{"compound": "TaBeSi", "space_group": "P63/mmc", "system": "(10-11) surface", "method": "r²SCAN", "surface energy per unit area [J m-2]": 1.65}
{"compound": "Pb4Sn2TaSbO13", "space_group": "P21", "system": "(101) surface", "method": "r²SCAN", "surface energy per unit area [J m-2]": 0.93}
{"compound": "VMo2C2", "space_group": "R-3m", "system": "(01-18) surface", "method": "r²SCAN", "surface energy per unit area [J m-2]": 2.07}
{"compound": "BiSc5Se4", "space_group": "Immm", "system": "(011) surface", "method": "r²SCAN", "surface energy per unit area [J m-2]": 0.65}
{"compound": "HfTi5Te2", "space_group": "P-4m2", "system": "(212) surface", "method": "r2SCAN+rVV10", "surface energy per unit area [J m-2]": 1.48}
{"compound": "Te2Se", "space_group": "C2", "system": "(310) surface", "method": "r²SCAN", "surface energy per unit area [J m-2]": 0.12}
{"compound": "PbHfO3", "space_group": "Pbam", "system": "(120) surface", "method": "r²SCAN", "surface energy per unit area [J m-2]": 0.89}
{"compound": "Cs3TaO4", "space_group": "P63mc", "system": "(11-20) surface", "method": "r²SCAN", "remark": "perhaps lowered by a distortion", "surface energy per unit area [J m-2]": 0.15}
{"compound": "trifluorosulfonium tetrafluoroborate ((SF3)(BF4))", "space_group": "Pnma", "system": "(001) surface", "method": "r2SCAN+rVV10", "surface energy per unit area [J m-2]": 0.16}
{"compound": "GaAlN2", "space_group": "P3m1", "system": "(10-10) surface", "method": "r²SCAN", "surface energy per unit area [J m-2]": 2.12}
{"compound": "NaMgBrCl2", "space_group": "Pnma", "system": "(101) surface", "method": "r²SCAN", "surface energy per unit area [J m-2]": 0.27}
{"compound": "Zn5In18AlO5N19", "space_group": "Pm", "system": "(010) surface", "method": "r2SCAN+rVV10", "surface energy per unit area [J m-2]": 1.38}